We ran PW91 on ZrSiO₄ (space group No. 65) and found that its average electron effective mass is 0.58 m₀.